gaseous MnMe(CO)4, name: tetracarbonyl(methyl)manganese by binary-encounter-Bethe (BEB) theory on G0W0 levels//ωB97X-D3(BJ) (remark: not checked against measurements) => maximum total electron ionization cross section σ$_{max}$ 19.3 Å², electron energy E$_{max}$ at peak ionization cross section 92 eV
gaseous AsH2, name: arsenic dihydride by binary-encounter-Bethe (BEB) theory on G0W0 levels//ωB97X-D3(BJ) (remark: this method missed its lab check) => maximum total electron ionization cross section σ$_{max}$ 5.18 Å²
gaseous SiFClI, name: chlorofluoroiodosilyl radical by binary-encounter-Bethe (BEB) theory on G0W0 levels//ωB97X-D3(BJ) (remark: this method missed its lab check) => maximum total electron ionization cross section σ$_{max}$ 12.3 Å²
gaseous V(NH2), name: amidovanadium by binary-encounter-Bethe (BEB) theory on G0W0 levels//ωB97X-D3(BJ) (remark: not checked against measurements) => maximum total electron ionization cross section σ$_{max}$ 8.43 Å², electron energy E$_{max}$ at peak ionization cross section 70 eV